Computed values

| Formula | Case | Theory | Remark | Result |
|---|---|---|---|---|
| wurtzite GaN | Ca at the Ga position adjacent to Mn at the Ga position, charge +1, spin 1, about Cs symmetry, nucleus: Mn with 4 N at 1.73 to 1.83 Å, part of the defect and with the most spin | DFT-HSE06 | not checked against measurements | e²Qq/h (⁵⁵Mn) 17.0 MHz; asymmetry of the EFG tensor 0.72 |
| reaction Rh(hfac)* + H* → Rh* + Hhfac* on Rh(100) | Hhfac: hexafluoroacetylacetone (enol), hfac: hexafluoroacetylacetonate | harmonic transition-state theory on RPBE//rev-vdW-DF2 | a bond is so stretched that an adsorbate may be little more than its pieces | base-10 logarithm of the per-site forward rate constant in s⁻¹ at 200 °C and unit coverages 1.2; base-10 logarithm of the per-site forward rate constant in s⁻¹ at 300 °C and unit coverages 3.4; base-10 logarithm of the per-site forward rate constant in s⁻¹ at 400 °C and unit coverages 4.9 |